Simulation summary

RuPoBr6 (space group Cm, no. 8)
functional: r²SCAN+rVV10
remark: the magnetic order is undecided
largest atomic moment: 0.95 μB
magnetisation: 0.05 T
lead of parallel spins over the best other order: 0.0 meV per magnetic atom

Sr2RuO5 (space group C2/c, no. 15)
functional: DFT (r2SCAN)
largest atomic moment: 0.94 μB
magnetisation: 0.00 T
lead of parallel spins over the best other order: -18 meV per magnetic atom

CmPS3 (space group P21/m)
functional: r²SCAN+rVV10
remark: the magnetic order is undecided
largest atomic moment: 6.76 μB
magnetisation: 0.80 T
lead of parallel spins over the best other order: 0.0 meV per magnetic atom

CuNi4Se5 (space group Pmma, no. 51)
functional: r²SCAN+rVV10
largest atomic moment: 1.05 μB
magnetisation: 0.00 T
size of the spin polarisation at Fermi level: 0.00 %

Mo2O5 (space group P-1)
functional: hybrid DFT (HSE06)
largest atomic moment: 1.32 μB
magnetisation: 0.00 T
lead of parallel spins over the best other order: -32 meV per magnetic atom

GdIrO3 (space group Pnma, no. 62)
functional: DFT (r2SCAN)
largest atomic moment: 6.88 μB
magnetisation: 0.00 T
lead of parallel spins over the best other order: -1 meV per magnetic atom

Hf2Fe3Co (space group P63/mmc, no. 194)
functional: revTPSS
largest atomic moment: 1.85 μB
magnetisation: 0.82 T
size of the spin polarisation at Fermi level: 28 %
lead of parallel spins over the best other order: 7 meV per magnetic atom

CdFe4V2O12 (space group Cmce, no. 64)
functional: r²SCAN+U
largest atomic moment: 3.80 μB
magnetisation: 0.00 T
lead of parallel spins over the best other order: -227 meV per magnetic atom

Ge2Te (space group P3m1, no. 156)
functional: r²SCAN+rVV10
remark: the magnetic order is undecided
largest atomic moment: 0.07 μB
magnetisation: 0.00 T
size of the spin polarisation at Fermi level: 5 %

Y2RuO5(O2) (space group Pmc21, no. 26)
functional: r²SCAN+rVV10
largest atomic moment: 1.18 μB
magnetisation: 0.17 T
size of the spin polarisation at Fermi level: 100 %
lead of parallel spins over the best other order: 10 meV per magnetic atom

HfTi3O5 (space group P1, no. 1)
functional: r²SCAN+U
largest atomic moment: 1.13 μB
magnetisation: 0.00 T

Ca2Cu5N3 (space group Pmm2, no. 25)
functional: DFT (r2SCAN)
largest atomic moment: 0.25 μB
magnetisation: 0.01 T
size of the spin polarisation at Fermi level: 3 %

DyMn2Co3 (space group P63mc, no. 186)
functional: DFT (r2SCAN)
remark: 4f moments left out; the magnetic order is undecided
largest atomic moment: 3.98 μB
magnetisation: 0.55 T
size of the spin polarisation at Fermi level: 2 %
lead of parallel spins over the best other order: -1 meV per magnetic atom

NaScV2O6 (space group Pmc21, no. 26)
functional: DFT (r2SCAN)
remark: the magnetic order is undecided
largest atomic moment: 0.82 μB
magnetisation: 0.23 T
size of the spin polarisation at Fermi level: 100 %
lead of parallel spins over the best other order: 1 meV per magnetic atom

Sc2Ta2N (space group C2/m)
functional: DFT (r2SCAN)
remark: the magnetic order is undecided
largest atomic moment: 0.50 μB
magnetisation: 0.00 T
size of the spin polarisation at Fermi level: 0.00 %
lead of parallel spins over the best other order: -3 meV per magnetic atom

NiGaS2 (space group I212121, no. 24)
functional: r²SCAN+rVV10
largest atomic moment: 0.87 μB
magnetisation: 0.16 T
size of the spin polarisation at Fermi level: 100 %
lead of parallel spins over the best other order: 4 meV per magnetic atom

CaCr2Se4 (space group Fd-3m, no. 227)
functional: r²SCAN+rVV10
largest atomic moment: 3.01 μB
magnetisation: 0.42 T
lead of parallel spins over the best other order: 22 meV per magnetic atom

Cr2GeO5 (space group Pmmn, no. 59)
functional: r²SCAN+U
remark: the magnetic order is undecided
largest atomic moment: 2.48 μB
magnetisation: 0.00 T
lead of parallel spins over the best other order: 0.0 meV per magnetic atom

CuCoSe2 (space group P-42m, no. 111)
functional: DFT (r2SCAN)
largest atomic moment: 2.29 μB
magnetisation: 0.00 T
size of the spin polarisation at Fermi level: 0.00 %
lead of parallel spins over the best other order: -164 meV per magnetic atom

Sc4Ni2In3Si (space group Pmm2, no. 25)
functional: DFT (r2SCAN)
largest atomic moment: 0.34 μB
magnetisation: 0.00 T
size of the spin polarisation at Fermi level: 0.00 %
lead of parallel spins over the best other order: -9 meV per magnetic atom

Na2Ni3Mn2Sn2O10 (space group P-1, no. 2)
functional: PBE0
largest atomic moment: 4.27 μB
magnetisation: 0.00 T
lead of parallel spins over the best other order: -40 meV per magnetic atom

Nb2CoB2 (space group P4/mbm, no. 127)
functional: DFT (r2SCAN)
largest atomic moment: 1.70 μB
magnetisation: 0.42 T
size of the spin polarisation at Fermi level: 6 %
lead of parallel spins over the best other order: 18 meV per magnetic atom

NiCoSnO5 (space group P-1, no. 2)
functional: r²SCAN+U+rVV10
remark: the magnetic order is undecided
largest atomic moment: 2.89 μB
magnetisation: 0.38 T

W2S5 (space group Amm2)
functional: r²SCAN+rVV10
remark: the magnetic order is undecided
largest atomic moment: 0.46 μB
magnetisation: 0.00 T
size of the spin polarisation at Fermi level: 66 %
lead of parallel spins over the best other order: -3 meV per magnetic atom

InVTe3 (space group R-3m)
functional: r²SCAN+rVV10
largest atomic moment: 2.52 μB
magnetisation: 0.00 T
lead of parallel spins over the best other order: -34 meV per magnetic atom

WSeF2 (space group Pnnm, no. 58)
functional: r²SCAN+U+rVV10
largest atomic moment: 1.40 μB
magnetisation: 0.00 T
lead of parallel spins over the best other order: -89 meV per magnetic atom

CoNi2Ge2 (space group C2/m, no. 12)
functional: DFT (r2SCAN)
remark: the magnetic order is undecided
largest atomic moment: 2.01 μB
magnetisation: 0.33 T
size of the spin polarisation at Fermi level: 24 %
lead of parallel spins over the best other order: 0.0 meV per magnetic atom

AlVO3 (space group R-3, no. 148)
functional: DFT (r2SCAN)
remark: the magnetic order is undecided
largest atomic moment: 1.46 μB
magnetisation: 0.00 T

Nb6Mn6BeGeSi2As2 (space group P3, no. 143)
functional: DFT (r2SCAN)
largest atomic moment: 3.15 μB
magnetisation: 0.00 T
size of the spin polarisation at Fermi level: 0.00 %
lead of parallel spins over the best other order: -29 meV per magnetic atom

Tb3FeCr2Te4 (space group P4mm)
functional: DFT (r2SCAN)
remark: 4f moments left out; the magnetic order is undecided
largest atomic moment: 3.54 μB
magnetisation: 0.12 T
size of the spin polarisation at Fermi level: 5 %

ZnFeOCl3 (space group P21, no. 4)
functional: r²SCAN+U+rVV10
largest atomic moment: 3.74 μB
magnetisation: 0.00 T
lead of parallel spins over the best other order: -194 meV per magnetic atom

CoGe (space group Pnma)
functional: DFT (r2SCAN)
largest atomic moment: 1.02 μB
magnetisation: 0.00 T
lead of parallel spins over the best other order: -54.6 meV per magnetic atom